Simulation summary

MnCoNiTl in F-43m; hybrid DFT (HSE06); density of states within about 0.2 eV of the Fermi level: 0.388 states/eV per atom; spin polarisation near the Fermi level: -30.16 %; shear modulus (Hill average): 45.82 GPa; Young's modulus (Hill average): 118.4 GPa; elastic constant C11: 126.7 GPa; elastic constant C12: 78.53 GPa
Ta2HfAsP2 in Amm2, on the lattice of Ta2NbAsP2; DFT-PBEsol; density of states within about 0.2 eV of the Fermi level: 0.649 states/eV per atom; Drude plasma energy (mean over directions): 3.192 eV; resistivity times mean free path, ρλ (mean over directions): 16.26 10⁻¹⁶ Ω m²
Ta2Ge in I4/mcm, on the lattice of Hf2Ge; DFT (LDA); density of states within about 0.2 eV of the Fermi level: 0.691 states/eV per atom
GaAl2N2As in I-4m2; revTPSS; density of states within about 0.2 eV of the Fermi level: 0.122 states/eV per atom
HfZr2MoN4 in I4/mmm; hybrid DFT (HSE06); density of states within about 0.2 eV of the Fermi level: 0.417 states/eV per atom
Ag2Cu3Al2 in C2/m; optB88-vdW; density of states within about 0.2 eV of the Fermi level: 0.255 states/eV per atom
K2ScRuO6 in Amm2, on the lattice of K2TiRuO6; DFT-PBEsol; density of states within about 0.2 eV of the Fermi level: 0.530 states/eV per atom; spin polarisation near the Fermi level: -12.29 %; largest spin moment on one atom: 0.104 μB
Ta6NiPt3 in Amm2, -1.5% biaxial strain in the (100) plane; DFT (r2SCAN); density of states within about 0.2 eV of the Fermi level: 0.732 states/eV per atom; energy relative to the unstrained cell: 9.496 meV/atom; mean in-plane stress, positive in tension: -6.583 GPa
Co2GaGe in Fm-3m, +1.5% biaxial strain in the (001) plane; DFT (r2SCAN); density of states within about 0.2 eV of the Fermi level: 0.325 states/eV per atom; mean Fermi velocity: 6.135 10⁵ m/s; spin polarisation near the Fermi level: 19.34 %; largest spin moment on one atom: 0.837 μB; energy relative to the unstrained cell: 4.387 meV/atom; mean in-plane stress, positive in tension: 3.879 GPa
SiSn in R-3m, -0.5% uniaxial strain along [0001]; DFT-PBEsol; density of states within about 0.2 eV of the Fermi level: 0.261 states/eV per atom; mean Fermi velocity: 4.625 10⁵ m/s; energy relative to the unstrained cell: 0.202 meV/atom; uniaxial stress, positive in tension: -0.492 GPa
YZrIn2 in Fm-3m; TM; density of states within about 0.2 eV of the Fermi level: 1.193 states/eV per atom; mean Fermi velocity: 2.834 10⁵ m/s
TaAu5 in Cmmm; DFT (r2SCAN); density of states within about 0.2 eV of the Fermi level: 0.659 states/eV per atom
In2GaSb3 in P3m1; DFT (LDA); density of states within about 0.2 eV of the Fermi level: 0.038 states/eV per atom
CoNiGeSi in Pmn21, on the lattice of IrNiGeSi; DFT-PBEsol (remark: doubtful); density of states within about 0.2 eV of the Fermi level: 0.364 states/eV per atom
TaWV2C4 in P2/m; DFT (LDA); density of states within about 0.2 eV of the Fermi level: 0.452 states/eV per atom
Mg2Sn in P63/mmc, on the lattice of Mg2Ga; LDA (VWN)+SOC (remark: doubtful); density of states within about 0.2 eV of the Fermi level: 0.372 states/eV per atom
CdZnSn in P63mc, on the lattice of MgZnSn; DFT (r2SCAN); density of states within about 0.2 eV of the Fermi level: 0.321 states/eV per atom; Drude plasma energy (mean over directions): 6.700 eV; Drude plasma energy (in the basal plane): 6.940 eV; Drude plasma energy (along c): 6.192 eV; resistivity times mean free path, ρλ (mean over directions): 11.66 10⁻¹⁶ Ω m²; resistivity times mean free path, ρλ (in the basal plane): 10.74 10⁻¹⁶ Ω m²
TaCu2Al in P4/mmm; DFT-PBEsol (remark: doubtful); density of states within about 0.2 eV of the Fermi level: 0.479 states/eV per atom; mean Fermi velocity: 5.991 10⁵ m/s
MgNiIn in I4mm; DFT (LDA); density of states within about 0.2 eV of the Fermi level: 0.392 states/eV per atom; mean Fermi velocity: 6.500 10⁵ m/s
In3NAsSb in P3m1, -1% uniaxial strain along [1-100]; MS2; density of states within about 0.2 eV of the Fermi level: 0.170 states/eV per atom
InAlTe3 in R32; TPSS; density of states within about 0.2 eV of the Fermi level: 0.096 states/eV per atom
VPd in P4/nmm; DFT-PBEsol; density of states within about 0.2 eV of the Fermi level: 1.006 states/eV per atom; elastic constant C11: 208.6 GPa; elastic constant C12: 236.1 GPa; elastic constant C13: 185.3 GPa; elastic constant C33: 234.7 GPa; elastic constant C44: 84.85 GPa
Mo4IrPt3 in Amm2; r2SCAN+SOC; density of states within about 0.2 eV of the Fermi level: 0.554 states/eV per atom
SrAuCuGe2 in I-4m2, +0.75% biaxial strain in the (001) plane; DFT (LDA); density of states within about 0.2 eV of the Fermi level: 0.306 states/eV per atom; energy relative to the unstrained cell: 0.663 meV/atom; mean in-plane stress, positive in tension: 0.965 GPa